formula  symmetry  case  functional  remark  result
4H-SiC  -  B-O pair (B_Si–O_C), 4H polytype, charge 0, Cs symmetry, local vibrational mode: the only one, mostly of atoms other than the defect's B and O, in a phonon gap  r²SCAN  its lab check passed, but had no case like this  harm. freq. 711 1/cm; mode wavenumber in the harmonic approximation (defect B as B-10 rather than B-11) 712 1/cm
rock-salt Al0.75Sc0.25N co-doped with 8.33 at.% Mg and 8.33 at.% Zr (cation basis)  -  σ = 0, single SQS configuration, Al28Sc12Zr4Mg4N48  HSE06 on r²SCAN+rVV10 geometries  the same calculation in r2SCAN+rVV10 missed its lab check  relative energy (wurtzite phase = 0) 68.5 meV per formula unit
amorphous Al2O3 on amorphous InGaZn4O7  -  O atom (bonded to 1 Al at 1.71 Å and 2 Zn at 1.90 to 1.93 Å; 4.3 Å from the defect's centre; 0.1 Å into the amorphous Al2O3 from the interface) at an O vacancy with 2 N in place of 2 O beside it (charge 0; 1.3 Å into the amorphous Al2O3 from the interface) in a stack  HSE06 ΔSCF  atoms' shifts narrowly missed their lab check; one small model of the interface; includes a wider rearrangement of the stack; atoms move off their sites  O 1s XPS peak shift toward higher binding energy from the average position inside the amorphous Al2O3 before the defect is introduced -1.05 eV
amorphous In-Ga-Zn-O (In:Ga:Zn = 1:4:1)  -  O atom (bonded to 1 In, 1 Ga and 2 Zn; 3.85 Å from the defect) at an O vacancy holding two H (charge +2; as one H on metal and a hydroxyl; the missing O was bonded to 3 Ga; nearest metals Ga at 1.5 Å, Zn at 2.9 Å, Ga at 3.0 Å, Ga at 3.0 Å and Ga at 3.0 Å)  HSE06 on r²SCAN geometries  such values missed their lab check; a learned potential made the glass; includes a lasting rearrangement of the glass  nuclear quadrupole coupling constant C_Q of ¹⁷O -2.62 MHz
initially clean Pd(111) after adsorption of 11.4 F atoms per nm²  -  reaction F(g) → F(surface), lateral cell area of 0.79 nm²  RPBE//r²SCAN+rVV10  r2SCAN+rVV10 missed its lab check; a rebuilt layer, which a real surface needn't reach; its electronic state is in doubt; r2SCAN+rVV10's magnetism here may be an artefact  average reaction energy from zero to this coverage -2.64 eV
Ir  Fm-3m, #225  random distribution of I on the Ir sublattice, 2.9 defects per 100 lattice sites  r²SCAN on PBEsol geometries  -  approximate Ir share of the projected DOS at the Fermi level 99 %; approximate I share of the projected DOS at the Fermi level 1 %
GaN (P63mc) at a doping level of 1.2×10²¹ cm⁻³ (2.78% substitution of Ga by Mn)  -  regular array of uncharged dopant atoms, r2SCAN-optimized cell of the undoped host, site point group 3m, spin-orbit effects omitted  HSE06 on r²SCAN geometries  not checked against measurements  computed band gap E_g of the undoped host 3.199 eV; computed doping-induced band gap change between the host-like band edges 0.131 eV
SiGe:Be (F-43m, N_Be = 7.3×10²⁰ cm⁻³, 3.12% of Ge sites)  -  ordered alloy host at its undoped r2SCAN lattice constants, with a periodic neutral impurity array  r²SCAN  not checked against measurements  mean lattice strain Δa/a on cell relaxation -0.238 %; (Δa/a)/N_dopant -3.25 Å3; computed ΔE_g from dopant-induced strain only -0.011 eV
zinc-blende GaAs  F-43m  S on As's site next to a vacancy of Ga, net spin 1 μB at charge -1 and 0 μB at charge -2  r²SCAN  this method missed its lab check  transition level ε(-/2-) measured from the VBM 0.36 eV; transition level ε(-/2-) measured down from the CBM 0.60 eV
adsorbate-free Co (0001) facet  -  Si atom (bonded to 3 Co of the surface) of reacted SiI4 (split into Si (on Co) and 4 × I (on Co)), areal coverage of 1.19 per square nanometer  r²SCAN ΔSCF on r²SCAN+rVV10 geometries  its lab check passed, but had no case like this; other products may be lower  Si 2p3/2 core-level binding energy relative to E_F (calibrated against one experimental peak) 98.91 eV
InGaZnO4 quenched into the amorphous state at 3 K ps⁻¹  -  O atom (neighbours Ga at 1.81 Å (which has 4 O), In at 2.05 Å (5 O), In at 2.13 Å (6 O)), quenched structure 7, no defects, broadening of 1 eV, energy axis shifted so the ZnO peak matches experiment  r²SCAN with half a core hole  not checked against measurements; a learned potential made the glass  maximum cross-section σ_max of the 1st of 2 O K-edge absorption peaks 1.28 Mb; X-ray absorption cross-section σ at the 2nd of 2 O K-edge peaks 1.06 Mb
O interstitial in an amorphous In-Zn mixed oxide (In:Zn = 1:3 by moles of metal)  -  charge 0, as a peroxide ion, with O bonded to Zn at 1.98 Å, Zn at 2.00 Å, and O bonded to Zn at 1.99 Å, In at 2.14 Å  r²SCAN  a learned potential made the glass  O–O bond distance 1.496 Å; ω_max of the defect (harmonic, host fixed) 862 1/cm; average net Bader charge on that O -0.71 e
a Ga vacancy near the interface of pseudomorphic Al0.5Ga0.5N on GaN(0001)  -  3.5 Å into the Al0.5Ga0.5N from interface 2, the N face, (000-1), of GaN against Al0.5Ga0.5N, at a site bonded to 4 N  r²SCAN  one site in one model; the same calculation in HSE06 missed its lab check  E_t − E_v (0/-1), GaN 0.76 eV; E_t − E_v (-1/-2), GaN 1.20 eV; E_t − E_v (-2/-3), GaN 1.54 eV
Si2N2O  -  PKA on the N sublattice, sinoite lattice with c < b < a, 3-fold Si-coordinated site, cell size 200 atoms, temperature 0 K, [0.24 -0.08 -1] knock-on, 35° off the vector to a bonded neighbour, Si atom 1.4 Å ahead with a lateral offset of 1.0 Å  r²SCAN molecular dynamics  this method missed its lab check in oxides; from the kinematics of one head-on collision with a free atom  threshold H ion energy for any lasting displacement damage 78.6 eV; threshold He ion energy for any lasting displacement damage 28.5 eV; threshold B ion energy for any lasting displacement damage 20.0 eV; threshold F ion energy for any lasting displacement damage 20.2 eV; threshold Ar ion energy for any lasting displacement damage 25.6 eV; threshold As ion energy for any lasting displacement damage 37.1 eV
3C-SiC (F-43m) with Ti on 6.25% of the C sites (3.0×10²¹ cm⁻³)  -  periodic array of neutral dopants, at the undoped r2SCAN lattice, site symmetry 3m, no spin-orbit coupling  TASK on r²SCAN geometries  not checked against measurements; the valence band edge is ill-defined  energy shift upon doping of the lowest component of the split valence band maximum -0.536 eV; spectral weight w of the lowest-lying state split from the VB edge 38 %; doping-induced shift of the second-lowest VBM-derived level -0.483 eV; spectral weight of the second-lowest sublevel of the split valence band edge 22 %; doping shift of the third-lowest level of the split valence-band edge 1.178 eV; spectral weight of the third-lowest split valence-band-edge level 23 %
bare InP(110)  -  reaction ZnEt2 → ZnEt* + Et* (dissociative adsorption), 1.47 nm² cell  rev-vdW-DF2//r²SCAN+rVV10  not checked against measurements  binding energy before reaction (negative if bound) -0.81 eV; product energy referenced to the separated reactants -1.22 eV; reaction energy relative to the separated reactants, product at the best site found -1.30 eV
an O vacancy with added H and F near the interface of HfO2/SiO2 on Si0.75Ge0.25(001) strained to Si  -  0.1 Å into the amorphous SiO2 from interface 1, the upper (001) face of Si0.75Ge0.25 against SiO2  HSE  one site in one model; not checked against measurements  passivation reaction energy (negative if exothermic) exchanging atoms with H2 molecules and F2 molecules at a Fermi level at mid-gap of Si0.75Ge0.25 -4.04 eV; passivation reaction energy (negative if exothermic) from HF (Fermi level at mid-gap of Si0.75Ge0.25) -1.14 eV
bare Ta(110)  -  etch step HBr(g) → Br (on 3 Ta) + H (on 3 Ta) (HBr breaking its H-Br bond), 1.23 nm² cell  RPBE//r²SCAN+rVV10  not checked against measurements  ΔE of the same dissociation (separated reactants → most stable product found, not necessarily bonded as written) -3.04 eV
reaction Ti(CH3CH(CH3)O)* + H* → Ti* + CH3CH(CH3)OH* on Si/Ti-terminated Ti5Si3(0001)  -  -  rev-vdW-DF2  this method missed its lab check; the program warned about an electronic state; the saddle is only one stage's, and another may be higher; DFT didn't follow the whole path  reaction barrier referenced to the separately adsorbed reactants 2.53 eV
vacant Ga site near the interface of Al2O3 on a GaAs(001) substrate with Ga termination  -  6.1 Å into the GaAs from interface 1, the upper cation-terminated (001) face of GaAs against Al2O3, at a site bonded to 4 As, Fermi level at the VBM of GaAs, against α-Ga  r²SCAN  one site in one model; not converged with the cell's size; not checked against measurements  ΔE_f, charge state -2 3.93 eV; ΔE_f, charge state -3 4.46 eV
bare monoclinic ZrO2(-111)  -  ligand transfer O* + BBr3 → O-BBr2* + Br*, which hands Br to a top Zr atom (originally bonded to 6 O), 1.33 nm² cell  HSE06-D3(BJ)//r²SCAN+rVV10  not checked against measurements; a higher saddle may lie on the way; the ligand ends on another atom; the saddle covers only a later part of the step  reaction barrier with respect to the adsorbed reactant 0.05 eV; transition-state energy relative to the separated reactants -3.40 eV
reconstructed F-terminated a-SiO2 surface  -  one impact of a neutral 35 eV Ar atom, incident along the normal, aimed at a point 0.1 Å from the highest atom, which is F, on a line that passes 0.10 Å from F 0.8 Å above the top and 1.02 Å from Si 0.4 Å below the top, slab at 0 K  PBEsol on r²SCAN geometries  not checked against measurements; a longer run might end differently; the slab is thin for this impact; one trajectory, not a mean; a learned potential made the glass  post-impact energy of the relaxed slab and all species leaving it, kinetic energy excluded, with respect to the original slab and the isolated projectile 4.33 eV
the gas-phase dissociation LaCl2(OtBu) → LaCl2 + OtBu  -  -  PBE0-D3(BJ)//ωB97X-D3(BJ)  not checked against measurements  D_0 4.91 eV
Si(001)-(2×1) slab with the remaining surface sites passivated by hydrogen  -  band of the scissor of SiH2 bonded to two Si (one mode per cell) at the reacting site after the step Si2H6(g) → Si2H5* + H* (at the two atoms of one dimer (bare Si and bare Si)), lateral cell size 2.4 nm²  r²SCAN+rVV10  not checked against measurements; the product may have lower forms  out-of-plane IR intensity per cell 11 km/mol